First-principles data

- a free-standing (001) film of 6 cation layers cut from polar orthorhombic (Pca21) Hf0.5Zr0.5O2, polar axis c, Hf and Zr in alternate planes, at +3% biaxial strain, with 1 × (OH⁻ added on the positive face and H⁺ added on the negative face) per 28 Å² cell: r²SCAN+rVV10 (remark: not checked against measurements; includes the effect of the field from its faces' net charge) excess stress per face along the cell's 5.19 Å edge (positive if tensile) 0.86 N/m, excess stress per face perpendicular to the cell's 5.19 Å edge (positive if tensile) -0.46 N/m, magnitude of the shear excess stress per face along the cell's 5.19 Å edge 2.51 N/m